Computed values

When PbCdTe2 (P3m1) is calculated with DFT (LDA) (remark: doubtful), the direction-averaged hole mass mh (harmonic mean) is 0.416 m_e.
When tetragonal ordered LiI₀.₅Br₀.₅ (No. 123) is calculated with revPBE (remark: doubtful), the direction-averaged hole mass mh (harmonic mean) is 0.938 m_e.
When rhombohedral AlIn₆P₇ (No. 160) is calculated with DFT (PBE), the direction-averaged hole mass mh (harmonic mean) is 0.148 m_e.
When hexagonal NaPSn (No. 186) (+3% biaxial strain in the (10-10) plane) is calculated with RPBE, the direction-averaged hole mass mh (harmonic mean) is 0.488 m_e, the energy relative to the unstrained structure is 8.680 meV atom⁻¹ and the average in-plane stress (tensile positive) is 1.544 GPa.
We ran WC on Sn3GeO8 (Cmmm) and found that its direction-averaged hole mass mh (harmonic mean) is 1.495 m_e.
We ran DFT (PBE) on orthorhombic Cl₂CuLi (No. 31) (remark: doubtful) and found that its direction-averaged hole mass mh (harmonic mean) is 1.627 m_e.
We ran DFT (PBE) on monoclinic ordered Sn₀.₂₅Si₀.₇₅O₂ (No. 5) and found that its direction-averaged hole mass mh (harmonic mean) is 3.178 m_e.
When 3C-silicon carbide (No. 216) (+0.75% uniaxial strain along [110]) is calculated with PW91, the direction-averaged hole mass mh (harmonic mean) is 0.499 m_e. In experiments on unstrained SiC (3C, F-43m), the hole mass is 0.45 m_e.
We ran rev-vdW-DF2 on hexagonal boron nitride (+1.5% uniaxial strain along [0001], other dimensions held) (remark: doubtful) and found that its direction-averaged hole mass mh (harmonic mean) is 1.150 m_e.
We ran rev-vdW-DF2 on an atomically thin sheet of germanium selenide and found that its direction-averaged hole mass mh (harmonic mean) is 0.200 m_e.
When orthorhombic rubidium trisulfide (No. 36) (on the lattice of K2S3) is calculated with DFT (PBE) (remark: doubtful), the direction-averaged hole mass mh (harmonic mean) is 2.263 m_e.
When rhombohedral nickel phosphorus triselenide (No. 146) (+1.5% biaxial strain in the (0001) plane) is calculated with r2SCAN+rVV10, the direction-averaged hole mass mh (harmonic mean) is 1.250 m_e, the maximum local spin moment is 1.305 Bohr magnetons, the energy relative to the unstrained structure is 4.538 meV atom⁻¹ and the average in-plane stress (tensile positive) is 2.282 GPa.
When tetragonal GaN₅O₁₄ (No. 82) (at 3 GPa) is calculated with rev-vdW-DF2 (remark: doubtful), the direction-averaged hole mass mh (harmonic mean) is 7.325 m_e.
We ran DFT (PBEsol) on monoclinic Al₅N₆Sc (No. 12) (+2% uniaxial strain along [010]) and found that its direction-averaged hole mass mh (harmonic mean) is 0.560 m_e, its energy relative to the unstrained structure is 4.962 meV atom⁻¹ and its σ_uniaxial (tensile > 0) is 8.915 GPa.
When monoclinic ordered Sn₀.₇₅Si₀.₂₅O₂ (No. 5) is calculated with DFT (PBE), the direction-averaged hole mass mh (harmonic mean) is 2.323 m_e.
We ran DFT (PBEsol) on monoclinic Cu₂Na₂O₆Te (No. 12) (+1% uniaxial strain along [001]) (remark: doubtful) and found that its direction-averaged hole mass mh (harmonic mean) is 4.949 m_e.
When trigonal AlBN₂ (No. 156) (at 20 GPa) is calculated with DFT (LDA), the direction-averaged hole mass mh (harmonic mean) is 1.013 m_e.
When orthorhombic silver(III) oxide (No. 43) (-0.5% uniaxial strain along [001]) is calculated with DFT (PBEsol), the direction-averaged hole mass mh (harmonic mean) is 2.725 m_e, the energy relative to the unstrained structure is 0.017 meV atom⁻¹ and the σ_uniaxial (tensile > 0) is -0.204 GPa.
We ran DFT (LDA) on an atomically thin sheet of CdO₄Sn₃ (remark: doubtful) and found that its direction-averaged hole mass mh (harmonic mean) is 3.394 m_e.
We ran DFT (PBE) on SrIn2P2 (P63/mmc) and found that its direction-averaged hole mass mh (harmonic mean) is 0.104 m_e.
We ran DFT (PBE) on Pb2Zn2SeTe3 (R3m) and found that its direction-averaged hole mass mh (harmonic mean) is 0.560 m_e.
We ran DFT (PBEsol) on monoclinic AlGa₂O₆Sc (No. 8) (remark: doubtful) and found that its direction-averaged hole mass mh (harmonic mean) is 2.622 m_e.
When trigonal Al₂InSb₃ (No. 156) is calculated with DFT (PBEsol), the direction-averaged hole mass mh (harmonic mean) is 0.113 m_e.
When rhombohedral Cd₂In₃O₈Sc (No. 166) is calculated with DFT (PBEsol), the direction-averaged hole mass mh (harmonic mean) is 1.305 m_e.